Computed values

crystal	functional	remark	result
a-Ti₀.₇₈Si₀.₂₂O₂	r2SCAN meta-GGA	a learned potential made the glass	DC dielectric constant 21.6
amorphous Si63H37 at 2.173 g/cm³	r2SCAN with HSE06's shift	a learned potential made the glass; this method failed a lab check: refractive index	n(633 nm) 3.587
amorphous Ta94Ba6 oxide	r2SCAN with HSE06's shift	a learned potential made the glass	theoretical Tauc band gap 4.65 eV; n(633 nm) 2.049
a-As₃₃S₁₆Sb₂₈Se₂₃	r2SCAN with HSE06's shift	a learned potential made the glass; this method failed a lab check: Tauc gap, between like materials	theoretical Tauc band gap 1.09 eV
a-Zn₀.₆₅Sn₀.₂Ga₀.₁₅O₁.₂₇₅	r2SCAN meta-GGA	a learned potential made the glass	DC dielectric constant 13.6
B₃₄Co₆₁W₅ metallic glass	r2SCAN meta-GGA	a learned potential made the glass	material density 8.871 g/cm3; average coordination number Z 11.9; mean nearest-neighbour bond distance 2.345 Å; energy of formation ΔE_f -0.0206 eV atom⁻¹
amorphous Ta63Hf19La18 oxide	r2SCAN+rVV10	a learned potential made the glass	material density 7.822 g/cm3; elastic modulus (E) 98.7 GPa; average cation coordination number 6.19; mean nearest-neighbour bond distance 2.114 Å; energy of formation ΔE_f -3.31 eV atom⁻¹
a-As₅Ge₁₄S₅₈Sb₂₃	r2SCAN with HSE06's shift	a learned potential made the glass; this method failed a lab check: Tauc gap, between like materials	theoretical Tauc band gap 1.92 eV
a-Y₀.₄₈Ta₀.₂₆Zr₀.₂₆O₁.₈₉	r2SCAN meta-GGA	a learned potential made the glass	DC dielectric constant 20.8
a-Hf₀.₃₁Zr₀.₂₄Mg₀.₂₃Al₀.₂₂O₁.₆₆	r2SCAN+rVV10	a learned potential made the glass	material density 6.048 g/cm3; elastic modulus (E) 140 GPa; average cation coordination number 5.60; mean nearest-neighbour bond distance 2.042 Å; energy of formation ΔE_f -3.45 eV atom⁻¹
a-S₅₇Sb₄₃	r2SCAN with HSE06's shift	a learned potential made the glass	n(1550 nm) 2.933
a-Ge₁₃In₁₅Te₇₂	r2SCAN meta-GGA	a learned potential made the glass	DC dielectric constant 29.7